r²SCAN predicts that Ti3Sn (No. 223) has a magnetization M of 0.89 μB/atom.
r²SCAN predicts that La4CoCu2 (No. 12) has a magnetization M of 0.03 μB/atom.
r²SCAN+rVV10 gives (O2)PdF5 (No. 1) a magnetization M of 0.12 μB/atom.
r²SCAN gives ZrCr2 (No. 141) a magnetization M of 0.00 μB/atom.